| Crystal | Symmetry | Theory | ΔHf [eV atom⁻¹] |
|---|---|---|---|
| Ca5 Pt2 Sn1 | I4/mcm | r²SCAN | -0.87 |